{"compound": "triclinic Na₃MgRu₂O₆", "space_group": "P1̄", "method": "r²SCAN", "dNN(Ru–O) [angstrom]": 2.01, "dNN(Mg–O) [angstrom]": 2.03, "dNN(Na–O) [angstrom]": 2.26}